First-principles data

formula  space group  method  electron density-of-states effective mass on the n side [m_e]  computed Eg^dir − Eg [eV]
Cd2SnSiN4  Pmn21  HSE06 with spin-orbit coupling  0.23  0.00
orthorhombic Ca2PbGeN4  Pmn21  HSE06 with spin-orbit coupling  0.27  0.03
orthorhombic BiSbS3  Pnma  HSE06 with spin-orbit coupling  0.55  0.05
orthorhombic hafnium tin oxide HfSnO4  Cmmm  HSE06 with spin-orbit coupling  0.38  0.00
triclinic potassium tin sulfide K2SnS3  P-1  HSE06 with spin-orbit coupling  0.46  0.01